Calculated properties

B in place of Ga at the 180° domain wall on (11-20) in wurtzite GaN, the armchair inversion boundary, charge 0, one defect per 114 Å² of wall by PBEsol on r²SCAN+rVV10 geometries (remark: not checked against measurements) -> binding energy to the wall (positive if they attract) 0.244 eV, size of its energy difference between the two domains 0.000 eV
Mg_Zn–Mg_Zn pair at the 180° (21-30) domain wall in wurtzite ZnO, array of kinks spaced 2.5 cells apart on an IDB*, wall moves as the kinks move, defect of charge 0 with its members at (0.333, 0.667, 0) and (-0.667, -0.333, 0) of the non-polar parent cell, wall area 89 Å²/defect by r²SCAN on r²SCAN+rVV10 geometries (remark: not checked against measurements) -> binding energy to the wall (positive if they attract) 0.029 eV, size of its energy difference between the two domains 0.000 eV